First-principles data

We ran SevenNet-l3i5 (machine-learned potential) on Pt4Au5 in I4/mmm and found that its volume is 17 Å³/atom. We ran DFT-r2SCAN on Cu7Zn2 in P-62m and found that its volume is 12 Å³/atom. When YRuSb2 in P4/nmm is calculated with PET-MAD-S 1.6 (machine-learned potential), the volume is 23 Å³/atom. When CaCuGa2Si in C2 is calculated with PET-OMAD-S (machine-learned potential), the volume is 17 Å³/atom. When TiRh5 in Cmmm is calculated with DFT-PBEsol, the volume is 14 Å³/atom. When ZrW2MoN2 in P4mm is calculated with r²SCAN+rVV10, the volume is 13 Å³/atom. When Ta2CrS6 in P-31m is calculated with SCAN+rVV10, the volume is 20 Å³/atom. We ran DFT-r2SCAN on Sr6S5Se in C2/m and found that its volume is 28 Å³/atom.